With r2SCAN+rVV10, we obtain for Ba4Sb2O (space group I4mm) a highest phonon frequency ω_max of 350 1/cm, a highest LO phonon frequency at Γ of 260 1/cm, a mean phonon frequency of 105 1/cm, a Debye temperature from the mean lattice vibrational frequency of 202 K, a widest gap in the phonon density of states of 31 1/cm and a zero-point energy (ZPE) of 19.6 meV atom⁻¹.